{"formula": "triclinic Fe2Ti3SnP6O24", "sg": "P1", "case": "Mössbauer hyperfine parameters of 119Sn", "xc": "r2SCAN", "tin isomer shift referenced to SnO2 or CaSnO3 [mm/s]": -0.22, "quadrupolar splitting for Sn [mm/s]": -0.15, "EFG V_zz (Sn) [×10²¹ V/m²]": 1.69, "asymmetry parameter of the electric field gradient at Sn": 0.52}
{"formula": "monoclinic SnZnCu2Se3S", "sg": "Cm", "case": "Mössbauer hyperfine parameters of 119Sn", "xc": "r2SCAN", "tin isomer shift referenced to SnO2 or CaSnO3 [mm/s]": 1.85, "quadrupolar splitting for Sn [mm/s]": -0.17, "EFG V_zz (Sn) [×10²¹ V/m²]": 1.87, "asymmetry parameter of the electric field gradient at Sn": 0.70}